crystal	symmetry	method	remark	cell volume per atom [Å^3/atom]
TaTi2Al4	I4/mmm	PET-MAD-S 1.6 (machine-learned potential)	-	16.1
tetragonal Al3Cu2Ti	P4/mmm	rSCAN	-	13.9
orthorhombic Ir2WV	Cmmm	TPSS	-	14.3
tetragonal SnGe2SiTe8	P-4	DFT-PBEsol	doubtful: it relaxed to a cell whose proportions differ from the given one's by over 8%	33.4